Simulation summary

solid Ga(dmae)2Cl, molecular crystal, space group Pna21, 4 formula units per primitive cell, an ordered model of a disordered crystal by rev-vdW-DF2 -> closest intermolecular Ga···C contact 4.32 Å
solid Ga(C8H14NO)Cl2 (C8H14NO has SMILES CC([O-])=CC(C)=NC(C)C), 4 formula units per primitive cell of the P21/c molecular crystal by rev-vdW-DF2 -> closest intermolecular Ga···C contact 3.91 Å
solid Ga2(C11H19N2)(OMe)(Me)4 (C11H19N2 has SMILES CC(C)(C)c1cc(C(C)(C)C)[n-]n1), molecular crystal, space group P21/c, 4 formula units per primitive cell by rev-vdW-DF2 -> closest intermolecular Ga···C contact 4.35 Å